Simulation summary

At the PET-OMat-S (machine-learned potential) level, SnPd2La2As (P-6m2, no. 187) (under 2 GPa pressure) (remark: without LO-TO splitting) shows a highest Γ-point phonon frequency of 212 cm^-1.

According to PBEsol, Mg3RbCs2H9 (R-3m, no. 166) (-2% [11-20] uniaxial strain) (remark: without LO-TO splitting) has a highest Γ-point phonon frequency of 1300 cm^-1.